Formula & Space group & System & Theory & Remark & Result \\
\hline
amorphous ternary oxide containing indium and zinc in a mole ratio of 2 to 1 & - & Zn atom (bonded to 4 O; 3.58 Å from the defect) at an O vacancy holding one H (charge +1; as H on metal; the missing O was bonded to 1 In and 2 Zn; nearest metals Zn at 1.9 Å, In at 1.9 Å, Zn at 2.4 Å, In at 3.4 Å and In at 3.5 Å) & LAK on r2SCAN geometries & such values missed their lab check; a learned potential made the glass & C_Q (e²qQ/h) of ⁶⁷Zn -15.8 MHz \\
amorphous In-Zn oxide (In:Zn = 1:5) & - & O atom (bonded to 1 In and 3 Zn; 2.89 Å from the defect) at an O vacancy (charge +2; the missing O was bonded to 2 In and 2 Zn; nearest metals Zn at 2.0 Å, In at 2.4 Å, Zn at 2.6 Å, In at 2.9 Å and Zn at 3.3 Å) & r2SCAN & not checked against measurements; a learned potential made the glass; without the cell's charged background, about 0.2 eV higher per unit of positive charge; with the core hole its sign may differ & O 1s XPS binding energy shift (initial-state approximation) referenced to the mean of all O sites in the defect-free film 0.65 eV; initial-state oxygen 1s core-electron binding energy minus that of the same atom without the defect 0.08 eV \\
amorphous ternary oxide containing gallium and zinc in a mole ratio of 1 to 2 & - & Ga atom (bonded to 4 O at 1.81 to 1.87 Å) (the higher in coupling of 2 such), defect-free quenched configuration #5 & r2SCAN & such values missed their lab check; a learned potential made the glass & ⁷¹Ga quadrupolar coupling constant C_Q 13.4 MHz; EFG asymmetry parameter η 0.45 \\
Ag & Fm-3m & Na migration by the vacancy mechanism, on Ag's site, paired with a vacancy of Ag & r2SCAN & - & Bader charge of Na in the lowest-energy configuration 0.78 e; local magnetic moment on Na in the most stable configuration 0 Bohr magnetons; ground-state relaxation volume -1.1 Å^3; shortest Na–Ag interatomic distance in the most stable configuration 2.87 angstrom \\
Si$_{0.5}$Ge$_{0.5}$(100)-(2×1):H (one H per dimer atom) & - & etch step (*Ge)2(*SiH)Ge• + HCl(g) → (*Ge)2(*SiH)GeCl + H(g) (the dangling bond taking Cl from HCl), simulation box with 1.22 nm² in-plane area & HSE06-D3(BJ)//r2SCAN+rVV10 & its k-points omit Γ, so the gap may be too wide; one random arrangement of the alloy & calculated electronic band gap of the thin slab prior to the step, with surface states included 1.24 eV; E$_{HOMO}$ (slab, before reaction, vs. vacuum) -5.15 eV; energy of the lowest unoccupied state of the initial slab, referenced to vacuum -3.92 eV; calculated thin-slab energy gap at the reaction saddle point, taking surface states into account 1.98 eV; calculated electronic gap of the thin product slab (surface states included, no gas-phase products present) 2.05 eV; E$_{HOMO}$ − E$_{vac}$ of the slab (after the step, any gaseous product desorbed) -5.60 eV \\
zinc-blende indium monoarsenide & - & cobalt atom occupying an indium lattice site (Co$_{In}$), q = -1, spin state 2S = 3 & r2SCAN + T-matrix & not checked against measurements; the defect's scattering is probably a little low; a charged defect's resonance can depend on the cell's size; leaves out scattering by the defect's spin or reorientation; the host's gap nearly or wholly closes in this functional & lowest resonance frequency of phonon scattering from scattering phase shifts, sharp and broad resonances alike 1.9 THz \\
zirconium(IV) silicate & I4$_1$/amd, no. 141 & lithium atom occupying a silicon lattice site (Li$_{Si}$) & HSE06 & - & lowest stable charge state -3 e \\
Au substituting for Ni in amorphous Ni$_{60}$Nb$_{40}$ & - & mean of the per-site values & r2SCAN & a learned potential made the glass & Bader charge on the Au atom -1.17 e; volume enclosed by the zero-flux surfaces around Au 19.8 Å^3; Au magnetic moment 0 Bohr magnetons; d$_{NN}$ of Au 2.48 angstrom \\
amorphous In-Ga-Zn oxide (In:Ga:Zn = 2:1:2) & - & O atom (bonded to 3 In and 1 Zn; 3.94 Å from the defect) at interstitial H (charge +1; as a hydroxyl; nearest metals In at 2.5 Å, In at 2.5 Å, In at 2.7 Å, Zn at 3.0 Å and In at 3.3 Å) & r2SCAN & such values missed their lab check; a learned potential made the glass & nuclear quadrupole coupling constant C_Q of ¹⁷O 1.18 MHz; EFG asymmetry parameter η 0.57 \\
the reaction cyclo[C(CH3)(O)CHCCCH]* → CH3C(O)CHCCCH* on Rh(100) & - & - & harmonic transition-state theory on optB88-vdW//rev-vdW-DF2 & the same calculation in rev-vdW-DF2 missed its lab check on barriers & lg(k$_{fwd}$/s⁻¹) at 200 °C 3.1; lg(k$_{fwd}$/s⁻¹) at 300 °C 5.0; lg(k$_{fwd}$/s⁻¹) at 400 °C 6.4; log10(k_−1/s⁻¹), reverse step, T = 300 °C -2.7 \\
OH-terminated α-cristobalite SiO$_2$(101) with 4.9 single Si-OH groups per nm² & - & band of the symmetric Mo-Cl stretch of Cl bonded to Mo (mixed with the skeletal bend at Mo bonded to two Cl, N and two O; one mode per cell) at the reacting site after the step O-MoOCl3* + NH3 → O-MoOCl2(NH2)* + HCl (earlier: MoOCl4 binds at O-H and loses Cl as HCl), computational cell 1.6 nm² in area & r2SCAN+rVV10 & such values missed their lab check in r2SCAN+rVV10; the product may have lower forms; less sure, as it couples to atoms that were held & harmonic frequency 349 cm-1; harmonic freq. (deuterated, H → D) 345 cm-1 \\
Al$_3$Li & Pm$\bar{3}$m, no. 221 & oxygen–vacancy complex (O$_{i}$–V$_{Li}$) & PBEsol & not checked against measurements; probably only metastable against splitting into two defects & defect formation energy relative to the lowest-energy O site at the Al-rich limit where a native defect becomes spontaneous 0.74 eV; defect formation energy relative to the lowest-energy O site at the Li-rich limit where a native defect becomes spontaneous 1.08 eV; defect formation energy relative to the lowest-energy O site, with chemical potentials halfway between their extremes 0.91 eV \\
C_Si near the nitrided SiO$_2$/4H-SiC(11$\bar{2}$0) interface & - & 6.8 Å into the 4H-SiC from interface 1, at a site bonded to 4 C, Fermi level at the VBM of 4H-SiC, against graphite and Si & HISS & one site in one model; not checked against measurements & ΔH$_f$ (q = 0) 4.09 eV \\
gaseous Cu(acac)(py) & - & name: (acetylacetonato)(pyridine)copper & binary-encounter-Bethe (BEB) theory on G0W0 levels//ωB97X-D3(BJ) & not checked against measurements & electron-impact TICS at 50 eV 31.6 Å²; electron-impact TICS at 70 eV 34.1 Å²; electron-impact TICS at 100 eV 34.0 Å²; electron-impact TICS at 200 eV 28.4 Å²; electron-impact TICS at 500 eV 17.7 Å²; electron-impact TICS at 1000 eV 11.0 Å² \\
Al(C$_2$H$_5$)$_2$Cl* dissociating to Al(C$_2$H$_5$)$_2$* + Cl* on Al/Cu-terminated θ-CuAl$_2$(101) & - & - & r2SCAN+rVV10//rev-vdW-DF2 & this method puts whole depositions too far uphill & reaction energy with each species adsorbed separately 0.14 eV \\
CH$_3$CHI on the Ru(0001) surface at a 2,3-dimethyl-1,3-butadiene precoverage of 1.3 molecules nm⁻² & - & 1.59 nm² cell, dmbd: 2,3-dimethylbutadiene & rev-vdW-DF2 & this method missed its lab check on clean surfaces; the clean surface's cell may differ in width & change in adsorbate binding energy from the clean surface (positive = weakened, negative = strengthened) 0.10 eV \\